Calculated properties

Pd6AuAl in P4/mmm was studied in r²SCAN, where its volume-specific absorption cross-section σ_abs/V of a small sphere in H₂O (400–700 nm) equals 20 μm²/μm³ and its volume-specific absorption cross-section σ_abs/V of a small sphere in H₂O (700–1350 nm) equals 4.4 μm²/μm³. Within r²SCAN, MgSi in Pnma is found to have a volume-specific absorption cross-section σ_abs/V of a small sphere in H₂O (400–700 nm) of 8.4 μm²/μm³ and a volume-specific absorption cross-section σ_abs/V of a small sphere in H₂O (700–1350 nm) of 2.9 μm²/μm³.